We ran ωB97X-D3(BJ) on SiCl(CH3)3 + PH3 → CH3SiCl(CH3)PH2 + CH4 (gas-phase protonolysis) and found that its new Si–P bond length in the first product is 2.24 angstrom, its Mayer bond order of the new Si-P bond in the first product is 1.07, its Si Hirshfeld charge (first product) is 0.32 e, its length of the new hydrogen–carbon bond in the second reaction product is 1.10 angstrom and its Mayer bond order (MBO) of the newly formed H–C bond in the second product is 1.00.